- gas-phase reaction HfCp2Cl2 + SiH(OSiH3)3 → Hf(Si(OSiH3)3)Cp2Cl + HCl, second reactant: a molecular model of a hydride; surface modeled: silica: ωB97X-D3(BJ) activation entropy at 298 K and 1 bar (from separated reactants, singlet path) -209.2 J/(mol K), zero-point contribution to the activation enthalpy (from separated reactants, singlet path) -5.1 kJ/mol
- bare W(110), surface W atom (bonded to 2 H and 10 W; 0.1 Å above the adsorbate-free surface's top heavy atom) beside intact adsorbed H2, coverage 0.88 per nm²: RPBE ΔSCF on r2SCAN+rVV10 geometries (remark: its lab check passed, but had no case like this; partly dissociated, with a bond stretched by over 18%; at best metastable, as a reacted form is lower) core-level W 4f7/2 binding energy (from the Fermi level, calibrated to one measured line) 31.02 eV, core-level W 4f7/2 binding-energy shift (relative to the substrate's own line) -0.37 eV